A Si atom (bonded to 1 N at 1.71 Å and 3 Si at 2.30 to 2.39 Å; bonded to the added N; 0.8 Å into the Si from the interface) at a Si dangling bond (backed by three Si, a centre of the Pb family) with added NH2 (charge 0; 0.1 Å into the amorphous SiO2 from the interface) in a stack of Si(001) with an overlayer of SiO2 (model 3) was studied in PBEsol ΔSCF on HSE06 geometries (remark: atoms' shifts narrowly missed their lab check; one small model of the interface; the frozen core made Si's shifts 12% too large in test molecules), where its BE(Si 2p) − mean BE(Si 2p inside defect-free Si) equals 0.21 eV, its initial-state contribution to the Si 2p core-level shift relative to the mean line position inside the defect-free Si equals -0.18 eV and its final-state relaxation part of the Si 2p chemical shift vs. the average line inside defect-free silicon equals 0.39 eV.
A Si atom (bonded to 3 O at 1.67 to 1.70 Å and 1 Hf at 2.79 Å; 2.8 Å from the defect's centre; 0.9 Å into the amorphous SiO2 from the interface) at an O vacancy with added H (charge -1; 1.6 Å into the amorphous HfO2 from the interface) in a stack of bilayer of a-HfO2 on top of a-SiO2 was studied in HSE06 ΔSCF (remark: atoms' shifts narrowly missed their lab check; one small model of the interface; includes a wider rearrangement of the stack; atoms move off their sites; the frozen core made Si's shifts 12% too large in test molecules), where its Si 2p core-electron binding energy shift (ΔCEBE), zeroed at the interior average of the amorphous SiO2 film without the defect equals -2.04 eV.
Within PBEsol ΔSCF on HSE06 geometries, a Si atom (bonded to 2 O at 1.62 to 1.63 Å, 1 N at 1.72 Å and 1 Si at 2.43 Å; 1.2 Å from the defect's centre; 0.2 Å into the amorphous Si3N4 from the interface) at an O vacancy (charge 0; 0.3 Å into the amorphous Si3N4 from the interface) in a stack of SiO2 over Si3N4 (remark: atoms' shifts narrowly missed their lab check; one small model of the interface; the frozen core made Si's shifts 12% too large in test molecules) is found to have a change in the same atom's Si 2p binding energy on introducing the defect of -0.70 eV, an initial-state part of the defect-induced Si 2p BE shift (same atom, with vs. without the defect) of -0.20 eV and a final-state component of the Si 2p CLS vs. the same atom in the defect-free cell of -0.50 eV.
A Si atom (bonded to 4 C at 1.91 to 2.01 Å; 2.8 Å from the defect's centre; 1.1 Å into the 4H-SiC from the interface at the C face (000-1) of 4H-SiC) at an O vacancy (charge 0; 0.7 Å into the amorphous SiO2 from the interface at the C face (000-1) of 4H-SiC) in a stack of 4H-SiC/SiO2 heterostructure formed on the polar faces was studied in HSE06 ΔSCF (remark: atoms' shifts narrowly missed their lab check; one small model of the interface; the frozen core made Si's shifts 12% too large in test molecules), where its change in the same atom's Si 2p binding energy on introducing the defect equals 0.39 eV.
Within r2SCAN ΔSCF on HSE06 geometries, a Si atom (bonded to 1 H at 1.47 Å, 2 O at 1.65 to 1.67 Å and 1 N at 1.78 Å; bonded to the added H; 2.5 Å into the amorphous Si4O5N2 from the interface) at an O vacancy with added H (charge -1; 2.1 Å into the amorphous Si4O5N2 from the interface) in a stack of Si4O5N2 on Si(001) (remark: atoms' shifts narrowly missed their lab check; one small model of the interface; the frozen core made Si's shifts 12% too large in test molecules) is found to have a change in the same atom's Si 2p binding energy on introducing the defect of -0.89 eV.
Within PBEsol ΔSCF on HSE06 geometries, a Si atom (bonded to 1 O at 1.63 Å, 1 S at 1.99 Å and 2 Ge at 2.45 to 2.46 Å; bonded to the added S; 0.1 Å into the Si0.75Ge0.25 from the Si0.75Ge0.25/SiO2 interface at the channel's lower face) at a Si dangling bond (backed by two Ge and one O) with added S (charge 0; spin moment 1 μB; 0.8 Å into the amorphous SiO2 from the Si0.75Ge0.25/SiO2 interface at the channel's lower face) in a stack of HfO2/SiO2 on Si0.75Ge0.25(001) strained to Si (remark: atoms' shifts narrowly missed their lab check; one small model of the interface; the alloy is an ordered stand-in; the mean of any spin-split line; includes a move of the unpaired electrons, which photoemission may not show; the frozen core made Si's shifts 12% too large in test molecules) is found to have a change in the same atom's Si 2p binding energy on introducing the defect of -0.54 eV.
A Si atom (bonded to 4 O at 1.58 to 1.79 Å; 5.2 Å from the defect's centre; 4.5 Å into the amorphous SiO2 from the interface) at an O vacancy with added 2 H (charge +4; 0.2 Å into the amorphous SiO2 from the interface) in a stack of simulation model 2 of a non-crystalline SiO2 layer over non-crystalline InGaZnO4 was studied in HSE06 ΔSCF (remark: atoms' shifts narrowly missed their lab check; one small model of the interface; atoms move off their sites; the passivant doesn't stay bonded at the defect; the frozen core made Si's shifts 12% too large in test molecules), where its change in the same atom's Si 2p binding energy on introducing the defect equals 3.45 eV.